Cu4 S1 Se7 Sn2 Zn2 (P1, triclinic), at 3 GPa by DFT-r2SCAN → lowest optical-branch frequency at the BZ center (negative for an imaginary mode) 37.99 cm-1
Al1 Mo3 Ni2 (P3m1, trigonal) by DFT-HSE06 → lowest optical-branch frequency at the BZ center (negative for an imaginary mode) -67.24 cm-1
Al3 As3 Bi1 In1 (P3m1, trigonal) by BEEF-vdW → lowest optical-branch frequency at the BZ center (negative for an imaginary mode) 34.11 cm-1
Cu4 S3 Se3 Zr2 (Cm, monoclinic), -3% biaxial strain in the (001) plane by DFT-r2SCAN → lowest optical-branch frequency at the BZ center (negative for an imaginary mode) 26.66 cm-1
Pb2Zn3Se3Te2 (R3m), on the lattice of Cd2Zn3Se3Te2 by DFT-PBEsol → lowest optical-branch frequency at the BZ center (negative for an imaginary mode) -37.25 cm-1
Ca1 Sb2 Sr2 (Cmc21, orthorhombic) by DFT-PBEsol → lowest optical-branch frequency at the BZ center (negative for an imaginary mode) 52.03 cm-1
F5 Mo1 Na2 O1 (I4mm, tetragonal) by PET-OMat-S (machine-learned potential) → lowest optical-branch frequency at the BZ center (negative for an imaginary mode) -58.33 cm-1
B1 Ca1 Mg2 N3 (P63/mmc, hexagonal), -1.5% biaxial strain in the (0001) plane, other dimensions held by DFT-r2SCAN → lowest optical-branch frequency at the BZ center (negative for an imaginary mode) 44.56 cm-1
Ca2 Fe1 O3 (P-3m1, trigonal) by DFT-PBEsol → lowest optical-branch frequency at the BZ center (negative for an imaginary mode) 121.4 cm-1
Ag3 Zn1 (Pm-3m, cubic) by PET-MAD-S 1.6 (machine-learned potential) → lowest optical-branch frequency at the BZ center (negative for an imaginary mode) 99.04 cm-1
Al3 In1 N3 Sb1 (P3m1, trigonal) by DFT-r2SCAN → lowest optical-branch frequency at the BZ center (negative for an imaginary mode) 31.17 cm-1
ScZrRuPt (F-43m), +1% biaxial strain in the (001) plane by DFT-r2SCAN → lowest optical-branch frequency at the BZ center (negative for an imaginary mode) 109.6 cm-1